CsGeO6Cl in P312 by GGA-PBEsol → electron effective mass 0.71 m_e
In$_2$Al$_3$As$_3$P$_2$ in #44 by OFR2 → electron effective mass 0.13 m_e
La$_2$TaNbO$_8$ in #5, biaxially strained by -0.8% in the (100) plane by SCAN (remark: doubtful) → electron effective mass 3.03 m_e
Y$_2$Bi$_4$O$_9$ in #12 by GGA-PBEsol → electron effective mass 1.24 m_e
K$_2$CaZrSe$_4$ in #10 by r2SCAN meta-GGA → electron effective mass 0.60 m_e
Zn$_5$SeTe$_4$ in #119 by DFT-LDA → electron effective mass 0.07 m_e
InSbS$_3$ in #36 by r2SCAN+D3(BJ) → electron effective mass 0.36 m_e
HfZr$_3$Se$_{12}$ in #8, under uniaxial strain of +3% in the [010] direction, other dimensions fixed by rVV10 → electron effective mass 0.33 m_e
Ag3AlGa2S6 in P31c, +1.6% uniaxial strain along [11-20] by SG4 (remark: doubtful: the result may have an error that comes from the set-up or the analysis) → electron effective mass 0.37 m_e
AuBr3 in P21/c by DFT-LDA → electron effective mass 0.93 m_e
LaLuSc$_2$Se$_6$ in #156, ε_[1-100] = -3%, uniaxial by GGA-PBEsol (remark: doubtful) → electron effective mass 0.52 m_e
C12H8AuN5O3 in C2, -0.75% biaxial strain in the (001) plane by r2SCAN+D4+SOC → electron effective mass 3.58 m_e
SiSe$_2$ in #164, (0001) in-plane biaxial strain of +2.25%, no out-of-plane cell relaxation by LDA (VWN) → electron effective mass 0.32 m_e
zinc-blende AlP in F-43m by SCAN → electron effective mass 0.32 m_e
Ba$_2$GaNbO$_6$ in #225 by GGA-PBEsol (remark: doubtful) → electron effective mass 1.58 m_e
PbAg2C2O6 in P-3 by r2SCAN meta-GGA → electron effective mass 1.26 m_e
Li2CdSnS4 in I-42m by GGA-PBEsol → electron effective mass 0.24 m_e
AgAu$_3$Bi$_4$O$_8$ in #166 by r2SCAN meta-GGA → electron effective mass 0.44 m_e
LaYO3 in P-6m2, -1.6% biaxial strain in the (0001) plane by HSE06 hybrid DFT → electron effective mass 0.52 m_e
Y3ScO6 in R3, +0.8% uniaxial strain along [0001] by AK13 (remark: doubtful) → electron effective mass 2.16 m_e
CsMnBr$_3$ in #194, biaxially strained by +1% in the (0001) plane by HSE06 hybrid DFT (remark: not the ground state) → electron effective mass 1.10 m_e
C$_2$H$_8$N$_2$ in #14 by HSE06+D3 → electron effective mass 0.65 m_e
Sn$_3$As$_4$ in #215 by MS2 → electron effective mass 0.21 m_e
Zn$_2$SnSiP$_4$ in #82 by rVV10+U → electron effective mass 0.38 m_e
C$_{14}$H$_{14}$Cl$_2$HgN$_2$O in #2 by DFT-LDA (remark: doubtful) → electron effective mass 2.88 m_e
Mg$_6$TiO$_8$ in #225, ε_[001] = +2%, uniaxial by MS1 (remark: doubtful) → electron effective mass 3.11 m_e
C$_{20}$H$_{17}$N$_3$O$_3$ in #1, pressure: 4 GPa by HSE06+D3 (remark: doubtful: two programs disagree under rVV10) → electron effective mass 4.19 m_e
Mg3WN4 in C2/m, +1% biaxial strain in the (001) plane, other dimensions held by HSE06 hybrid DFT → electron effective mass 1.27 m_e
C$_{10}$H$_8$As$_3$O$_6$V in #5 by r2SCAN+D3(BJ) → electron effective mass 1.04 m_e
P2-NaCoO$_2$, +3% shear, axes [1-100] and [0001] by GGA-PBEsol (remark: doubtful) → electron effective mass 1.05 m_e
SnS$_2$ in #166, pressure: 1 GPa by r2SCAN+D3(BJ) → electron effective mass 0.45 m_e
Cs$_4$RbAuO$_2$Te in #123 by r2SCAN meta-GGA (remark: doubtful) → electron effective mass 0.93 m_e